r2SCAN predicts that cubic LaPd (space group #221) has a shear modulus of 15 GPa and a Young's modulus of 43 GPa.
r2SCAN gives orthorhombic SrB2O4 (strontium metaborate) (space group #60) a shear modulus of 39 GPa and a Young's modulus of 100 GPa.
r2SCAN gives monoclinic ScTaO4 (scandium orthotantalate) (space group #14) a shear modulus of 107 GPa and a Young's modulus of 275 GPa.
r2SCAN gives orthorhombic LaSiSb (space group #63) a shear modulus of 44 GPa and a Young's modulus of 109 GPa.
r²SCAN+rVV10 gives OF (space group C2) a shear modulus of 4 GPa and a Young's modulus of 10 GPa.
r2SCAN predicts that CoBe2 (space group P-62m) has a shear modulus of 119 GPa and a Young's modulus of 294 GPa.
r2SCAN predicts that GaRh3O6 (space group Pc) has a shear modulus of 106 GPa and a Young's modulus of 278 GPa.
r2SCAN gives rhombohedral ScNb2MoC3H (space group #160) a shear modulus of 122 GPa and a Young's modulus of 312 GPa.
r²SCAN+rVV10 gives monoclinic KTlCdSe3 (space group #9) a shear modulus of 11 GPa and a Young's modulus of 28 GPa.
r2SCAN gives monoclinic Li5Ni4GaTi2O12 (space group #5) a shear modulus of 93 GPa and a Young's modulus of 231 GPa.
r2SCAN predicts that LaBiO4 (space group Cmc21) has a shear modulus of 53 GPa and a Young's modulus of 136 GPa.
r2SCAN gives rhombohedral AcSbO3 (space group #161) a shear modulus of 15 GPa and a Young's modulus of 37 GPa.
PBEsol gives monoclinic MgZr2N3 (space group #15) a shear modulus of 159 GPa and a Young's modulus of 387 GPa.
r²SCAN+U gives rhombohedral Fe2Cr3O12 (space group #148) a shear modulus of 22 GPa and a Young's modulus of 51 GPa.
r2SCAN gives tetragonal ZnAl2SiAs4 (space group #121) a shear modulus of 46 GPa and a Young's modulus of 116 GPa.
r²SCAN+rVV10 gives WRe2Te4 (space group P-1) a shear modulus of 31 GPa and a Young's modulus of 78 GPa.
r2SCAN predicts that orthorhombic BaSrHgGe (space group #74) has a shear modulus of 15 GPa and a Young's modulus of 39 GPa.
r²SCAN+rVV10 gives ZnSnP2 (space group Pmc21) a shear modulus of 43 GPa and a Young's modulus of 109 GPa.
r2SCAN predicts that orthorhombic VRuRh3Ir (space group #38) has a shear modulus of 176 GPa and a Young's modulus of 440 GPa.
r2SCAN predicts that cubic CaY6SbS7 (space group #216) has a shear modulus of 49 GPa and a Young's modulus of 122 GPa.
r²SCAN+rVV10 gives half-Heusler HfRhBi a shear modulus of 58 GPa and a Young's modulus of 154 GPa.
r2SCAN gives tetragonal Ta2W3Si10 (space group #139) a shear modulus of 187 GPa and a Young's modulus of 436 GPa.
r2SCAN predicts that monoclinic CaTi2SnO6 (space group #11) has a shear modulus of 76 GPa and a Young's modulus of 197 GPa.
r²SCAN+rVV10 gives rhombohedral K3C4S (space group #166) a shear modulus of 27 GPa and a Young's modulus of 65 GPa.
r2SCAN predicts that GeSi (space group P63mc) has a shear modulus of 64 GPa and a Young's modulus of 153 GPa.
r2SCAN predicts that tetragonal RhNbO4 (space group #109) has a shear modulus of 89 GPa and a Young's modulus of 238 GPa.
PBEsol gives Cs2InSnF6 (space group Fm-3m) a shear modulus of 20 GPa and a Young's modulus of 52 GPa.
r2SCAN gives rhombohedral Hf3Ta7C6 (space group #166) a shear modulus of 168 GPa and a Young's modulus of 413 GPa.
r2SCAN gives monoclinic KMoF4 (space group #14) a shear modulus of 17 GPa and a Young's modulus of 45 GPa.
r2SCAN gives orthorhombic Y6MgNi2 (space group #71) a shear modulus of 19 GPa and a Young's modulus of 52 GPa.
PBEsol predicts that orthorhombic TaNb5InBi (space group #25) has a shear modulus of 35 GPa and a Young's modulus of 98 GPa.
r²SCAN+rVV10 predicts that monoclinic LiGaGe2Si5As2 (space group #11) has a shear modulus of 37 GPa and a Young's modulus of 92 GPa.